When Cd2SnGeAs4 (I-42m) is calculated with MS1, the N(E) within ~0.4 eV of E_F is 0.135 states/eV per atom. When Ca2MgY3Te3Se3 (Cm) is calculated with DFT (PBEsol), the N(E) within ~0.4 eV of E_F is 0.421 states/eV per atom, the Hill shear modulus is 32.86 GPa, the VRH-averaged elastic modulus E is 83.04 GPa, the maximum phonon frequency at Γ (simulation cell) is 207.3 cm-1, the ΔE_mix vs. R3m CaYTeSe and R3m MgYTeSe is 8.410 meV per atom and the isotropic Poisson ratio (VRH) is 0.264. When Ti2V4CN5 (P3m1) is calculated with HSE06 hybrid DFT, the N(E) within ~0.4 eV of E_F is 0.157 states/eV per atom, the spin polarization around the Fermi energy is -25.39 % and the maximum atom-resolved spin moment is 0.755 Bohr magnetons. We ran vdW-DF3-opt2 on Ba6AlGaO10 (I-42m) and found that its N(E) within ~0.4 eV of E_F is 0.937 states/eV per atom. When LaLu3Co4Si4 (I4mm) is calculated with DFT (PBEsol), the N(E) within ~0.4 eV of E_F is 0.803 states/eV per atom, the Hill shear modulus is 45.80 GPa, the VRH-averaged elastic modulus E is 117.7 GPa, the maximum phonon frequency at Γ (simulation cell) is 379.8 cm-1, the ΔE_mix vs. P4/nmm LaCoSi and P4/nmm LuCoSi is 29.84 meV per atom and the isotropic Poisson ratio (VRH) is 0.285. We ran HSE06 hybrid DFT on Al6AsPS4 (C2/m) (on the lattice of Sc6AsPS4) and found that its N(E) within ~0.4 eV of E_F is 0.256 states/eV per atom. When Sc3Ru2Au (P4/mmm) is calculated with HSEsol, the N(E) within ~0.4 eV of E_F is 0.315 states/eV per atom. When L12 VCo3 is calculated with HISS, the N(E) within ~0.4 eV of E_F is 0.325 states/eV per atom. We ran optPBE-vdW on ZrTi4MoN6 (P3m1) and found that its N(E) within ~0.4 eV of E_F is 0.493 states/eV per atom. We ran DFT (PBEsol) on CoIrPt8 (P4/m) and found that its N(E) within ~0.4 eV of E_F is 1.313 states/eV per atom, its spin polarization around the Fermi energy is -13.76 %, its Hill shear modulus is 107.1 GPa, its VRH-averaged elastic modulus E is 285.9 GPa, its maximum phonon frequency at Γ (simulation cell) is 199.3 cm-1 and its maximum atom-resolved spin moment is 2.078 Bohr magnetons. We ran r2SCAN meta-GGA on LuMg5Pd3Zn3 (Imm2) and found that its N(E) within ~0.4 eV of E_F is 0.353 states/eV per atom. When Nb2WZn (P4/mmm) is calculated with DFT (PBEsol), the N(E) within ~0.4 eV of E_F is 0.542 states/eV per atom. When ordered Cd0.75Hg0.25Se (Pm-3m) is calculated with HSE06 hybrid DFT, the N(E) within ~0.4 eV of E_F is 0.143 states/eV per atom and the maximum phonon frequency at Γ (simulation cell) is 154.0 cm-1. When Nb2Ru (C2/m) is calculated with mBEEF, the N(E) within ~0.4 eV of E_F is 0.818 states/eV per atom. We ran r2SCAN meta-GGA on RuRh3Sn8 (P422) and found that its N(E) within ~0.4 eV of E_F is 0.381 states/eV per atom and its maximum phonon frequency at Γ (simulation cell) is 238.7 cm-1. We ran DFT (PBEsol) on HfWSi (Pnma) and found that its N(E) within ~0.4 eV of E_F is 0.406 states/eV per atom, its Hill shear modulus is 115.3 GPa, its VRH-averaged elastic modulus E is 293.1 GPa, its isotropic Poisson ratio (VRH) is 0.271, its longitudinal acoustic velocity (polycrystalline average) is 5.248 km/s and its v_t (polycrystal) is 2.940 km/s. When RhIn2 (I4/mcm) is calculated with DFT (PBEsol), the N(E) within ~0.4 eV of E_F is 0.494 states/eV per atom, the Hill shear modulus is 40.54 GPa, the VRH-averaged elastic modulus E is 106.5 GPa, the C11 is 136.4 GPa, the C12 is 98.35 GPa and the C13 is 57.79 GPa. When Zr2Ge (I4/mcm) is calculated with optB86b-vdW, the N(E) within ~0.4 eV of E_F is 0.567 states/eV per atom. We ran r2SCAN+SOC on ditantalum nitride (Ta2N) (P-31m) and found that its N(E) within ~0.4 eV of E_F is 0.344 states/eV per atom. We ran DFT (PBEsol) on Mg4Cu4As3P (I4mm) and found that its N(E) within ~0.4 eV of E_F is 0.079 states/eV per atom, its Hill shear modulus is 37.66 GPa, its VRH-averaged elastic modulus E is 98.88 GPa, its maximum phonon frequency at Γ (simulation cell) is 293.0 cm-1, its ΔE_mix vs. P4/nmm MgCuAs and P4/nmm MgCuP is 3.343 meV per atom and its isotropic Poisson ratio (VRH) is 0.313. When HfTiTa2Ge2 (I4mm) is calculated with optB88-vdW, the N(E) within ~0.4 eV of E_F is 0.570 states/eV per atom. We ran DFT (PBEsol) on Sc2HfC2 (Immm) and found that its N(E) within ~0.4 eV of E_F is 0.445 states/eV per atom. We ran r2SCAN meta-GGA on BaSr3Hg4In4 (Pm) and found that its N(E) within ~0.4 eV of E_F is 0.451 states/eV per atom. When Hf3Ir6Zn2Ga (Immm) is calculated with vdW-DF-cx, the N(E) within ~0.4 eV of E_F is 0.285 states/eV per atom.